Calculated properties

ωB97M-V/SMD//B3LYP-D4 gives the second transition state in the aqueous cleavage of the In-As bond of In(OH)2(H2O)-AsH2 (a cluster model of InAs) by HF (no further explicit waters, etchant at 1 mol/L, a path on which the metal first binds the new group; at this point: In-F forms and H transfer) an In-As Wiberg bond order (bond to the leaving group) of 0.64, an IAO-derived charge of the indium center of 1.49 e, an IAO charge q(As) of the leaving atom of 0.35 e and a forming-bond In–F Wiberg index of 0.12.